Calculated properties

According to HSE, Zr31SbO64 (space group I-4m2, #119) has a computed band gap of 2.80 eV.